| compound | space group | case | method | remark | result |
|---|---|---|---|---|---|
| ordered Hf₀.₄Zr₀.₆N | C2/m | +2.4% biaxial strain in the (010) plane, other dimensions held | PET-OMat-S (machine-learned potential) | - | strain energy per atom 22.57 meV per atom; ⟨σ∥⟩ (tension positive) 12.04 GPa |
| SiC | P-6m2 | +2.4% biaxial strain in the (0001) plane | DFT (LDA) | - | strain energy per atom 32.93 meV per atom; ⟨σ∥⟩ (tension positive) 15.68 GPa |
| tetragonal BaTiO3 | P4mm | -1.5% biaxial strain in the (100) plane | rigid-ion Morse (force field) | doubtful | strain energy per atom 3.944 meV per atom; ⟨σ∥⟩ (tension positive) -3.370 GPa |
| FeB-type TiSi | Pnma | -1.6% uniaxial strain along [010] | PET-OMat-S (machine-learned potential) | - | strain energy per atom 2.305 meV per atom; axial stress under uniaxial loading (tensile positive) -3.020 GPa |